DFT results

## CdCl6Rb2Sn (space group R-3, rhombohedral)
DFT (LDA) results
cell volume per atom: 28.4 Å³/atom

## As2SSc3 (space group P-3m1, trigonal), +1.2% biaxial strain in the (0001) plane
DFT (LDA) results
min. optical phonon freq. at Γ (imag. as negative): 126.9 1/cm

## CoSnCl5F (space group P1)
DFT-r2SCAN results
min. optical phonon freq. at Γ (imag. as negative): 85.33 1/cm

## ordered Hf0.25Zr0.75N (space group Pm-3m, cubic)
DFT-HSE06 results
calculated band gap Eg: 0.00 eV

## AgGeTi6 (space group P-6m2, hexagonal)
DFT-PBEsol results
min. optical phonon freq. at Γ (imag. as negative): 114.3 1/cm

## Ag2CrInO4 (space group C2/m, monoclinic)
DFT-r2SCAN results
remark: not the ground state
formation enthalpy: -1.41 eV atom⁻¹

## Br2OOs (space group Immm, orthorhombic), on the lattice of OsOCl2
HSE06+D3(BJ) results
density of states N(E) averaged over approximately EF ± 0.2 eV: 0.179 states/eV per atom
mean carrier speed at the Fermi energy: 9.907 10⁵ m/s

## rock-salt ClK
PBE0 results
calculated lowest direct bandgap: 7.345 eV
experimental value: band gap 8.5 eV (NaCl type)